Calculated properties

indium bismuthide in No. 216 by PBE (remark: doubtful: it includes the strain energy of another functional's geometry) → E − E(Immm) -16.50 meV/atom
LiC in No. 194 by PBE (remark: doubtful: it includes the strain energy of another functional's geometry) → E − E(Immm) 2080 meV/atom
NiIn3 in No. 194 by PET-OMat-S (machine-learned potential) (remark: doubtful: it relaxed to a cell whose proportions differ from the given one's by over 8%) → E − E(Immm) 130.1 meV/atom